Simulation summary

r²SCAN run on AuRh3Ge4 (space group Pm, No. 6) finished: DOS(EF) = 0.19 per eV per atom
r²SCAN run on CuPdAsS2 (space group Cmc21) finished: DOS(EF) = 0.29 per eV per atom
r²SCAN run on Hf2NiPt9 (space group P4/mmm) finished: DOS(EF) = 0.63 per eV per atom
r²SCAN run on Os2PrB2 (space group Fddd, No. 70) finished: DOS(EF) = 0.36 per eV per atom
r²SCAN run on NiMo3 (space group Cmmm, No. 65) finished: DOS(EF) = 0.84 per eV per atom
r²SCAN run on Zn2PdZr3 (space group P4mm, No. 99) finished: DOS(EF) = 0.69 per eV per atom
r²SCAN run on AlIr2Sr2 (space group Immm, No. 71) finished: DOS(EF) = 0.37 per eV per atom
r²SCAN run on BiAg2Ca5 (space group I4/mcm, No. 140) finished: DOS(EF) = 0.50 per eV per atom
r²SCAN run on Co2Si3 (space group P-3m1, No. 164) finished: DOS(EF) = 0.32 per eV per atom
r²SCAN run on Ag2Sc3La (space group P4/mmm, No. 123) finished: DOS(EF) = 0.76 per eV per atom
r²SCAN run on RhZnSr3O6 (space group R-3c, No. 167) finished: DOS(EF) = 0.42 per eV per atom
r²SCAN run on AlGa4Ni3La2 (space group P-4m2, No. 115) finished: DOS(EF) = 0.64 per eV per atom
r²SCAN run on Pt3Fe2V3 (space group Immm, No. 71) finished: DOS(EF) = 0.66 per eV per atom
r²SCAN run on Al2ZnAg4 (space group R-3m, No. 166) finished: DOS(EF) = 0.26 per eV per atom
r²SCAN run on Cu2YKP2 (space group P-3m1, No. 164) finished: DOS(EF) = 0.17 per eV per atom
r²SCAN run on CoPt4 (space group I4/m) finished: DOS(EF) = 0.89 per eV per atom